Computed values

DFT (r2SCAN) predicts that an O vacancy beside 2 Y dopants that replace 2 Hf near the m-HfO2(001)/amorphous SiO2 interface (0.2 Å from interface 1, on the monoclinic HfO2 side) (remark: one site in one model; a metastable level in HSE06; the defect moves or rebonds away from this site; involves a charge at which the stack's own anions bond to each other; the same calculation in HSE06 missed its lab check) has a transition level above valence band of monoclinic HfO2 (+2/+1) of 0.74 eV.